Simulation summary

Formula & Case & Theory & Remark & Smallest bond length between Cu of the adsorbate and Al of the surface [angstrom] & Smallest bond length between O of the adsorbate and Al of the surface [angstrom] & Smallest bond length between N of the adsorbate and Al of the surface [angstrom] & Length of the longest C-C bond within the adsorbed species [angstrom] & Cu-O bond length of the adsorbed species [angstrom] & Longest carbon-oxygen bond length in the adsorbate [angstrom] \\
\hline
Cu(dmap)2 adsorbed on Al-terminated θ-CuAl2(001) precovered with 2.7 C2H5 per nm² & 1.83 nm² cell, dmap: 1-dimethylamino-2-propoxide & rev-vdW-DF2 & the surface itself rearranges; an adsorbed state may be short-lived & 2.40 & 1.81 & 2.31 & 1.54 & 2.20 & 1.45 \\